{"formula": "Hf4CN3", "sg": "P-3m1", "case": "(10-10) surface, 10.9 Å film", "xc": "PBEsol", "work function [eV]": 3.48}
{"formula": "In7GaSe5S3", "case": "sheet", "xc": "r2SCAN", "remark": "doubtful", "valence band maximum below the vacuum level [eV]": 6.22}
{"formula": "Co2ZrSi2", "sg": "I4/mmm, No. 139", "case": "Cd substitutional on Co, dopant: Cd, 25%", "xc": "r2SCAN", "density of electronic states g(E) within roughly 0.4 eV on either side of the Fermi level [states/eV per atom]": 0.549}
{"formula": "CaMnGe2O7", "sg": "C2", "xc": "DD-PBE0", "theoretical widest gap in the density of states around E_F [eV]": 3.058, "theoretical HOMO-LUMO gap [eV]": 3.058, "maximum atom-resolved spin moment [μB]": 2.678}
{"formula": "InGa2Te3", "sg": "Cm, No. 8", "case": "2D sheet, 2-layer slab", "xc": "HLE16", "remark": "doubtful", "valence band maximum below the vacuum level [eV]": 6.33}
{"formula": "Cs3K2RbS6", "sg": "Imm2", "xc": "MACE-MPA-0 (machine-learned potential)", "remark": "doubtful: it relaxed to a cell whose proportions differ from the given one's by over 8%", "volume per atom [A^3/atom]": 40.0}
{"formula": "MgZrRuRh (110) surface", "sg": "F-43m, No. 216", "case": "6.7 Å thick layer", "xc": "HSE06", "theoretical bandgap [eV]": 0.00}
{"formula": "PdNi4", "sg": "C2/m", "case": "(100) surface, 3.6 Å film", "xc": "PBEsol", "net magnetic moment μ [μB/atom]": 0.66}
{"formula": "CsMnBiCl6 (11-20) surface", "sg": "P312, No. 149", "case": "10.2 Å thick layer", "xc": "HISS", "maximum atom-resolved spin moment [μB]": 4.621}
{"formula": "Mg2TaN3 (100) surface", "sg": "Cmc21, No. 36", "case": "5.1 Å thick layer", "xc": "rev-vdW-DF2", "valence band maximum below the vacuum level [eV]": 4.70}
{"formula": "epsilon-indium monoselenide", "case": "2D sheet, 1L", "xc": "r²SCAN+D3(BJ)", "cleavage energy [J m-2]": 0.25}
{"formula": "yttrium disilicide (YSi2)", "sg": "P6/mmm, No. 191", "case": "Ag substitutional on Y, 1 out of 8", "xc": "HSE06", "density of electronic states g(E) within roughly 0.4 eV on either side of the Fermi level [states/eV per atom]": 0.413}